First-principles data

NbTeSeI2 in C2/m / HSE06+D3 / average interlayer spacing 7.325 angstrom
MgBrAt in C2/m / HSE06+D3 / average interlayer spacing 6.949 angstrom
NbCr2Se6 in C2/m / r2SCAN+rVV10 / average interlayer spacing 5.927 angstrom
InGa2Te3 in Cm / r2SCAN+D3(BJ) / average interlayer spacing 7.619 angstrom
SnMoSe3Te in Pm / r2SCAN+rVV10 / average interlayer spacing 6.260 angstrom
W4MoS7Se3 in Cm / r2SCAN+D3(BJ) / average interlayer spacing 6.347 angstrom
PtSn2V2Se10 in Cm / r2SCAN+rVV10 / average interlayer spacing 5.771 angstrom
VSnS4 in C2/m / rVV10 / average interlayer spacing 5.636 angstrom
CdSbI in P21/m / rVV10 / average interlayer spacing 10.70 angstrom
PtSnNb2S8 in Pm / r2SCAN+rVV10 / average interlayer spacing 5.716 angstrom
HfTaSe2Te2 in P2/m / r2SCAN+D3(BJ) / average interlayer spacing 6.603 angstrom
ScTeSe4 in C2/m / r2SCAN+D3(BJ) / average interlayer spacing 5.992 angstrom
Hf2ZrSnS8 in C2/m / r2SCAN+D3(BJ) / average interlayer spacing 5.901 angstrom
Hf3SnSe8 in P2/m / HSE06+D3 / average interlayer spacing 6.379 angstrom
ordered SnS1.5Te0.5 in C2/m / HSE06+D3 / average interlayer spacing 6.390 angstrom
Sn2PtSe6 in C2/m / r2SCAN+rVV10 / average interlayer spacing 5.982 angstrom
ordered HfS0.5Se1.5 in P2/m / HSE06+D3 / average interlayer spacing 6.295 angstrom
TiMo2S5Se in Cm / r2SCAN+D3(BJ) / average interlayer spacing 6.090 angstrom
NbMo4SSe9 in Cm / r2SCAN+D3(BJ) / average interlayer spacing 6.330 angstrom
TaMoS3Se in Cm / r2SCAN+D3(BJ) / average interlayer spacing 6.127 angstrom
SnSbTe3 in P2_1/m / r2SCAN+rVV10 / average interlayer spacing 10.42 angstrom
LiYI4 in P2/m / HSE06+D3 / average interlayer spacing 7.158 angstrom
WMo2S6 in Cm / r2SCAN+D3(BJ) / average interlayer spacing 6.159 angstrom
HfSTe in Pm / r2SCAN+D3(BJ) / average interlayer spacing 6.566 angstrom
Sb2AsS2 in C2/m / HSE06+D3 / average interlayer spacing 5.396 angstrom
InGaSe3 in P2_1/m / rVV10 / average interlayer spacing 5.114 angstrom
ordered MoSe1.5Te0.5 in P2/m / HSE06+D3 / average interlayer spacing 6.715 angstrom
AgBrCl in P2_1/m / r2SCAN+D3(BJ) / average interlayer spacing 5.787 angstrom
Hf2SnS4Se2 in Cm / HSE06+D3 / average interlayer spacing 6.213 angstrom
Nb2MoTe6 in C2/m / r2SCAN+D3(BJ) / average interlayer spacing 6.929 angstrom
Hf2Zr2SnS10 in C2/m / r2SCAN+D3(BJ) / average interlayer spacing 5.890 angstrom
Ca2MnBr6 in C2/m / r2SCAN+rVV10 / average interlayer spacing 6.294 angstrom